Computed values

- GeBi2Sb2I2 (space group R-3m): vdW-DF-cx theoretical VBM–CBM gap 0.20 eV
- orthorhombic Pb2MgS2Se (space group Imm2): HSE06 hybrid DFT theoretical VBM–CBM gap 1.26 eV